Calculated properties

| Compound | Symmetry | System | Theory | Remark | Result |
|---|---|---|---|---|---|
| Mo$_{7}$RuN$_{8}$ | P3m1, no. 156 | N-site C (site 4 of 4), 1 out of 16 | DFT-r2SCAN | - | DOS within ~0.4 eV of E$_{F}$ 0.377 states/eV per atom |
| U2Rh2In | P4/mbm | - | DFT-r2SCAN | - | DOS within ~0.4 eV of E$_{F}$ 1.245 states/eV per atom; electron spin polarization in an energy window around E$_{F}$ 48.44 %; largest single-site spin moment (m$_{max}$) 2.008 μ_B |
| Sc$_{2}$AgAl$_{2}$ | P4/mbm, no. 127 | Ag-site Au, 1 out of 6 | r2SCAN+SOC | - | DOS within ~0.4 eV of E$_{F}$ 0.642 states/eV per atom |
| Pt4Ni4Ge5Si3 | Cm | Fe substituting for Ni (next to 3 Ge and 3 Si), 1 in 8 | DFT-PBEsol | - | DOS within ~0.4 eV of E$_{F}$ 0.314 states/eV per atom |
| W4Ni3 | P1 | - | HISS | - | DOS within ~0.4 eV of E$_{F}$ 0.558 states/eV per atom |
| TiTaGe | P31m, no. 157 | neutral Ge vacancy (9-fold site), 27 atoms per supercell | DFT-PBEsol | - | DOS within ~0.4 eV of E$_{F}$ 0.629 states/eV per atom |
| FeCo$_{3}$ | P4/nmm, no. 129 | neutral Fe vacancy, 32 atoms per supercell | DFT-r2SCAN | - | DOS within ~0.4 eV of E$_{F}$ 0.757 states/eV per atom; electron spin polarization in an energy window around E$_{F}$ -66.48 %; net spin magnetisation per cell 65.79 μ_B; largest single-site spin moment (m$_{max}$) 3.023 μ_B |
| Mn$_{4}$Ir$_{7}$Ge$_{6}$ | Im-3m, no. 229 | Mn-site Fe, 1 out of 8 | r2SCAN+rVV10 | not the ground state | DOS within ~0.4 eV of E$_{F}$ 0.475 states/eV per atom; electron spin polarization in an energy window around E$_{F}$ 3.77 %; net spin magnetisation per cell 36.93 μ_B; largest single-site spin moment (m$_{max}$) 4.290 μ_B |
| FeBi$_{2}$O$_{6}$ | P4$_{2}$/mnm, no. 136 | - | WC | - | DOS within ~0.4 eV of E$_{F}$ 0.382 states/eV per atom; electron spin polarization in an energy window around E$_{F}$ -5.14 %; largest single-site spin moment (m$_{max}$) 1.939 μ_B |
| W$_{2}$TiSi$_{2}$C$_{5}$ | P3m1, no. 156 | neutral Si vacancy (site 2 of 2), 40 atoms per supercell | DFT-r2SCAN | doubtful: the average over energy may be far from the value at the Fermi level itself, and can even change the other way | DOS within ~0.4 eV of E$_{F}$ 0.322 states/eV per atom |
| TaNb$_{2}$C$_{3}$ | C2/m, no. 12 | C-site P (site 1 of 2), 1 out of 18 | DFT-PBEsol | - | DOS within ~0.4 eV of E$_{F}$ 0.348 states/eV per atom |
| ordered Ba$_{0.5}$Ca$_{0.5}$Au | P4/mmm, no. 123 | Ca-site Zr, 1 out of 8 | MS-PBEl | - | DOS within ~0.4 eV of E$_{F}$ 0.678 states/eV per atom |